[DFT-r2SCAN] junction of (001)-oriented rock-salt ZrN with (111)-oriented face-centered cubic rhodium, sequence from the lowest layer up, 3:5 near-coincidence of surface cells, strains within 1.2%, 14° rotation between one crystal's close-packed rows and the next's (remark: an idealized interface): net Bader charge of the lower ZrN layer normalised by area = 5.2 e/nm², top Rh net Bader charge per unit interface area = -5.2 e/nm²